First-principles data

r²SCAN run on amorphous In-Ga oxide (In:Ga = 2:1), O atom (bonded to 3 In and 1 Ga; 3.17 Å from the defect) at an O vacancy holding two H (charge 0; as two H on metals; the missing O was bonded to 2 In and 2 Ga; nearest metals In at 1.9 Å, Ga at 2.1 Å, In at 2.1 Å, Ga at 2.9 Å and Ga at 3.4 Å) (remark: not checked against measurements; a learned potential made the glass; includes a lasting rearrangement of the glass; with the core hole its sign may differ) finished: initial-state chemical shift of the O 1s binding energy from its mean in the defect-free film = 0.22 eV, initial-state ΔBE(O 1s) vs. the same atom without the defect = 0.04 eV
r²SCAN run on a-InGaZnO (In:Ga:Zn = 2:3:1), O atom (bonded to 1 In, 1 Ga and 1 Zn; to 2 In, 1 Ga and 1 Zn without the defect; 3.28 Å from the defect) at an O vacancy (charge 0; the missing O was bonded to 2 In and 2 Ga; nearest metals Ga at 1.7 Å, In at 1.9 Å, Ga at 2.6 Å, In at 2.7 Å and Ga at 3.6 Å) (remark: not checked against measurements; a learned potential made the glass; with the core hole its sign may differ) finished: initial-state chemical shift of the O 1s binding energy from its mean in the defect-free film = -0.62 eV, initial-state ΔBE(O 1s) vs. the same atom without the defect = 0.04 eV
r²SCAN run on a-InGaZnO (In:Ga:Zn = 1:4:1), O atom (bonded to 2 Ga and 1 Zn; 3.54 Å from the defect) at interstitial H (charge -1; as H on metal; nearest metals In at 1.9 Å, Ga at 1.9 Å, Zn at 2.6 Å, Ga at 2.8 Å and Zn at 3.1 Å) (remark: not checked against measurements; a learned potential made the glass; usually not the lowest form at this charge; includes a lasting rearrangement of the glass; without the cell's charged background, about 0.2 eV higher per unit of positive charge; with the core hole its sign may differ) finished: initial-state chemical shift of the O 1s binding energy from its mean in the defect-free film = 0.09 eV, initial-state ΔBE(O 1s) vs. the same atom without the defect = -0.01 eV